DFT results

Crystal & Space group & Case & Method & Result \\
\hline
Cd2ZnTe3 & #44 & - & GGA-PBEsol & lowest zone-centre optic mode frequency (negative when imaginary) 33.61 1/cm \\
Ge5Si & Imm2 & -1% uniaxial strain along [100] & GGA-PBEsol & lowest zone-centre optic mode frequency (negative when imaginary) 74.74 1/cm \\
Al2NP & #156 & +1.2% equibiaxial strain in (10-10) & GGA-PBEsol & lowest zone-centre optic mode frequency (negative when imaginary) 142.9 1/cm \\
trigermanium tetranitride (Ge3N4) & #220 & - & SevenNet-0+D3(BJ) (machine-learned potential) & lowest zone-centre optic mode frequency (negative when imaginary) 132.5 1/cm \\
ScPb2VO6 & #123 & - & PET-OMat-S (machine-learned potential) & lowest zone-centre optic mode frequency (negative when imaginary) -411.4 1/cm \\
ZrCd2 & #139 & +1.5% equibiaxial strain in (001) & PET-OMAD-S (machine-learned potential) & lowest zone-centre optic mode frequency (negative when imaginary) 101.8 1/cm \\
MgZnO2 & #160 & - & GGA-PBE & lowest zone-centre optic mode frequency (negative when imaginary) 119.1 1/cm; average electronic part of the relative permittivity 3.827 \\
Cu6GaAlF12 & #166 & - & PET-MAD-S 1.6 (machine-learned potential) & lowest zone-centre optic mode frequency (negative when imaginary) -104.1 1/cm \\
Sn2CGe & #115 & - & r²SCAN & lowest zone-centre optic mode frequency (negative when imaginary) 77.44 1/cm \\
AgAu2N & #123 & +1% equibiaxial strain in (001) & PET-OMat-S (machine-learned potential) & lowest zone-centre optic mode frequency (negative when imaginary) 26.09 1/cm \\
CdSiCS & #156 & under uniaxial strain of -0.5% in the [0001] direction & GGA-PBEsol & lowest zone-centre optic mode frequency (negative when imaginary) 78.83 1/cm \\
B2 MgSc & #221 & under uniaxial strain of +2% in the [110] direction & GGA-PBEsol & lowest zone-centre optic mode frequency (negative when imaginary) 257.2 1/cm \\